orthorhombic Ca3In2Mg2 in No. 71, (010) slab, 10.0 Å film | DFT (PBEsol) | surface energy 0.8 J/m2
tetragonal HgTe2Zn in No. 122, (110) slab, 11.1 Å film | HSE12s (remark: doubtful: it includes the strain energy of another functional's geometry) | surface energy 0.2 J/m2
monoclinic AsCsZn in No. 12, (010) slab, 8.3 Å film | PET-OMat-S (machine-learned potential) | surface energy 0.3 J/m2
tetragonal Ni3Ta2 in No. 129, (100) slab, 7.8 Å film | DFT (PBEsol) | surface energy 3.2 J/m2